Calculated properties

an isolated Fe⁰–Ru⁰ atom pair (lowest state found, E(AB) − E(A) − E(B)) was studied in scalar-relativistic PBE0 (remark: not checked against measurements), where its interatomic potential at 0.6 Å equals 995.2 eV, its interatomic potential at 0.7 Å equals 533.9 eV, its interatomic potential at 0.8 Å equals 298.2 eV, its interatomic potential at 0.9 Å equals 172.9 eV, its interatomic potential at 1 Å equals 101.9 eV and its interatomic potential at 1.1 Å equals 59.79 eV.
an isolated Be⁰–Rh⁰ atom pair (lowest state found, E(AB) − E(A) − E(B)) was studied in scalar-relativistic PBE0 (remark: not checked against measurements), where its interatomic potential at 1.5 Å equals -0.339 eV and its interatomic potential at 1.6 Å equals -1.433 eV.